compound, case, functional, strain energy per atom [meV/atom], mean in-plane normal stress in the tension-positive convention [GPa]
B2 AgLa, "+2% biaxial strain in the (001) plane, other dimensions held", PET-MAD-S 1.6 (machine-learned potential), 6.711, 1.906